First-principles data

We ran transition-state theory on rev-vdW-DF2//r2SCAN+rVV10 on the etch step (*O)3Si(OH) + H2O(g) → (*O)2Si(OH)2 + *OH (H2O breaking the Si-O back bond) on OH-terminated a-SiO$_{2}$, 4.1 OH/nm² (starting geometry around one Si atom: Si-O bonds of 1.59, 1.61, 1.64 and 1.65 Å, in a cell of 1.45 nm²) (remark: r2SCAN+rVV10 missed its lab check on barriers; a higher saddle may lie on the way; one patch of a glass that a learned potential made; one site of one small amorphous model; the surface is metastable, as it has a lower form) and found that its log10 of the gas-surface reaction rate per open site in s⁻¹ at 1 Torr and 250 °C, gas phase as the initial state is -6.9, its log10 of the gas-surface reaction rate per open site in s⁻¹ at 1 Torr and 600 °C, gas phase as the initial state is -3.4, its log10 of the unimolecular rate constant in s⁻¹ at 25 °C, adsorbed state to transition state is -13.4, its log10 of the unimolecular rate constant in s⁻¹ at 250 °C, adsorbed state to transition state is -2.2 and its log10 of the unimolecular rate constant in s⁻¹ at 600 °C, adsorbed state to transition state is 3.6. When the gas-phase abstraction SiH(CH3)3 + O → SiH(CH2)(CH3)2 + OH is calculated with ωB97M-V//ωB97X-D3(BJ) (remark: this method missed its lab check on activation energies), the transition-state enthalpy relative to the separated reactants at 298 K for the triplet pathway is 16.5 kJ/mol. When substitutional Cr on the Ti site (CrTi) in rutile TiO$_{2}$ (P4$_{2}$/mnm) is calculated with r2SCAN meta-GGA, the Bader charge of the Cr atom in charge state +2 is 2.30 e, the Bader charge of the Cr atom in charge state +1 is 2.21 e, the Bader charge of the Cr atom in charge state 0 is 2.11 e and the Bader charge of the Cr atom in charge state -1 is 1.91 e. When a vacancy–vacancy defect pair (VW–VS) in tungstenite (WS$_{2}$) (P6$_{3}$/mmc) (2H polytype, at the measured lattice, charge 0, atom: S with 3 W at 2.35 to 2.43 Å, 3.1 Å from the defect) is calculated with r2SCAN meta-GGA, the net Bader charge on S in the ground state is -0.67 e and the change in S Bader charge relative to the perfect crystal is 0.01 e. We ran PBE0-D3(BJ)//ωB97X-D3(BJ) on the electron-induced loss of a singly charged bromine cation from gas-phase PtOBr leaving neutral PtO and 2 free electrons (remark: not checked against measurements; a ground state's spin is unsure) and found that its thermochemical threshold at 0 K is 14.64 eV. We ran harmonic transition-state theory on rev-vdW-DF2 on the elementary step C$_{2}$H$_{2}$_ad → 2 CH_ad on Rh(111) with an O precoverage of 11.9 × 10¹⁴ atoms/cm² (surface cell area 1.01 nm²) (remark: this method missed its lab check on clean surfaces' barriers; the layer rearranges into a higher form than its reference, and a lower one may exist) and found that its log10(k$_{f}$/s⁻¹) at 200 °C is -2.2, its log10(k$_{f}$/s⁻¹) at 300 °C is 0.5, its log10(k$_{f}$/s⁻¹) at 400 °C is 2.4 and its 300 °C reverse rate constant per site at unit coverages, log10(k/s⁻¹) is 1.1. When LuCd3 (Cmcm) (r2SCAN structure, axes c < a < b) is calculated with PBEsol + Boltzmann transport with a constant relaxation time (remark: the same calculation in r2SCAN missed its lab check on Hall coefficients for a constant mean free path; the mean Hall coefficient's sign depends on the scattering that is assumed), the low-field Hall coefficient R$_{0}$ for H ∥ a at T = 295 K is -1.40 ×10⁻¹⁰ m³/C, the ordinary Hall coefficient for B ∥ b and ω$_{cτ}$ ≪ 1 at 295 K (R$_{H}$ < 0 for electrons) is -0.473 ×10⁻¹⁰ m³/C, the weak-field ordinary Hall constant at 295 K for a c-axis field (positive if hole-like) is -0.099 ×10⁻¹⁰ m³/C and the orientationally averaged weak-field ordinary Hall coefficient at 295 K is -0.657 ×10⁻¹⁰ m³/C. When the gas-phase dissociative ionization e⁻ + SiCl(NMe2) → Si(NMe2) + Cl⁺ + 2 e⁻ is calculated with PBE0-D3(BJ)//ωB97X-D3(BJ) (remark: not checked against measurements), the thermochemical threshold at 0 K is 17.43 eV.